First-principles data

formula	case	functional	remark	stable charge state in the p-type limit (E_F at the top of the 4H-SiC valence band) [e]	q at E_F = E_CBM (4H-SiC) [e]
near-interfacial C-site Si in the SiO₂/4H-SiC(1-100) system	0.7 Å inside the 4H-SiC as measured from interface 1, site with 4 bonds to Si	r2SCAN	one site in one model; shallow levels aren't counted; includes a wider rearrangement of the stack; a charge may be bound only by the small cell	2	0.00